Computed values

BeLi2SiSe4 in I-4, #82 by r²SCAN → volume 21.1 Å³/atom
AgCs5Br4 in I4/mmm, #139 by r2SCAN+D4 → volume 49.1 Å³/atom
AlCr3 in Fm-3m, #225 by HSE06 (remark: doubtful) → density of states within about 0.2 eV of the Fermi level 0.071 states/eV per atom, spin polarisation near the Fermi level -15.13 %, largest spin moment on one atom 3.329 μB
wurtzite MgSe, +2.4% biaxial strain in the (10-10) plane by evGW0@PBEsol → computed smallest direct gap 4.060 eV [expt.: unstrained MgSe (zinc blende, F-43m): band gap = 4.05 eV (300 K)]
Y2HfTi3Ir4 in C222, +1.6% uniaxial strain along [100], other dimensions held by HSE06 → density of states within about 0.2 eV of the Fermi level 0.743 states/eV per atom, energy relative to the unstrained cell 3.555 meV/atom, uniaxial stress, positive in tension 3.508 GPa
HgHfTe2 in R-3m, #166 by SCAN → density of states within about 0.2 eV of the Fermi level 0.168 states/eV per atom, mean Fermi velocity 4.014 10⁵ m/s
Sr4SSe3 in P4/mmm, #123 by GGA-PBEsol → hole mass (harmonic mean over directions) 0.422 m_e, shear modulus (Hill average) 30.37 GPa, Young's modulus (Hill average) 74.97 GPa, elastic constant C11 85.27 GPa, elastic constant C12 40.17 GPa
PtMo in P-6m2, #187 by r2SCAN+SOC → density of states within about 0.2 eV of the Fermi level 0.737 states/eV per atom, mean Fermi velocity 5.711 10⁵ m/s
WHf3Te8 in P-6m2 by r2SCAN+rVV10 → density 8.152 g/cm³, mean distance to the nearest neighbour 2.853 Å, lattice constant a 3.812 Å, lattice constant c 28.17 Å, mean distance from the Te site to its 3 nearest neighbours 2.853 Å
ZnO in P63mc by HSE06 → computed smallest direct gap 2.447 eV [expt.: ZnO (wurtzite, P63mc): band gap = 3.37 eV]
Ag2BaSb4 in Fddd, #70 by r²SCAN (remark: doubtful: it relaxed to a cell whose proportions differ from the given one's by over 8%) → formation energy -0.24 eV/atom
Au2TiAl in Fm-3m by PET-OMat-S (machine-learned potential) → lowest optical phonon at the zone centre (negative if imaginary) 77.45 cm⁻¹
LaMnSi in P4/nmm, on the lattice of LaMnGe by SevenNet-0 (machine-learned potential) (remark: without LO-TO splitting) → highest zone-center phonon 302 cm-1
MgCdS2 in R3m, #160 by r2SCAN+SOC → computed smallest direct gap 2.236 eV
W5MoNb4Al2 in Cm, #8 by GGA-PBEsol → mean distance from Mo to its 8 nearest neighbours 2.762 Å, mean distance from W to its 8 nearest neighbours 2.754 Å
Hg4MgSeTe4 in Imm2, #44 by GGA-PBEsol → lowest optical phonon at the zone centre (negative if imaginary) 17.26 cm⁻¹